| compound | symmetry | method | hyperbolic spectral bandwidth Δ(ħω) [eV] | interband ε_2 averaged over 800–2500 nm |
|---|---|---|---|---|
| ZnAg2Pt5 | I4/mmm | r2SCAN | 0.00 | 62 |
| AgCu2Mg6 | Immm | r2SCAN | 0.00 | 74 |
| C14 Laves phase Cr2Ti | - | r2SCAN | 0.00 | 56 |
| Ta5WMo4 | P4/mmm | r2SCAN | 0.00 | 29 |
| Zn12AuCu6 | R-3 | r2SCAN | 0.00 | 15 |
| Zn2Rh2Mg | C2/m | r2SCAN | 0.00 | 40 |
| Cu2Si | Cm | r2SCAN | 0.00 | 54 |
| Sc2PtAu | P4/mmm | r2SCAN | 0.00 | 10 |
| BiSn2Te | I4_1/amd | r2SCAN+rVV10 | 0.00 | 54 |
| Ga2Au2La | I4/mmm | r2SCAN | 0.00 | 31 |
| Au2RuY3 | P4/mmm | r2SCAN | 0.00 | 28 |
| PdNi6Ca3B2 | R-3m | r2SCAN | 0.00 | 45 |